DFT results

formula	space group	method	remark	magnetic moment per atom [μB/atom]
Zn₃Al₆SiP₄Se₈	I4̄2m	r2SCAN	-	0.0
Pb₂Y₁₅In₁₅O₄₈	P1	r²SCANh	-	0.0
cuprous telluride	C2/m	r2SCAN	-	0.0
La₈Ga₁₆O₃₅Se	C2/m	r²SCANh	-	0.0
ScPt₇	Fm3̄m	r2SCAN	-	0.0
CsBaSiTe₃	C2/m	r2SCAN	-	0.0
indium(III) oxide	Pbcn	r2SCAN	-	0.0
TlNiTi2S6	P-31m	r2SCAN	the magnetic order is undecided	0.1